Computed values

Task: estimate the r²SCAN result for Mg2ZrSn (P4/nmm).
Answer: volume 23.0 Å³/atom

Q: What does r²SCAN give for Al3 Fe7 (P4/mmm)?
A: The volume is 12.3 Å³/atom.